Simulation summary

LDA predicts that TaNbNi in Ima2 (remark: doubtful: it includes the strain energy of another functional's geometry) has an energy of mixing from Ta2Ni and Nb2Ni in the I4/mcm structure of 1.112 meV/atom.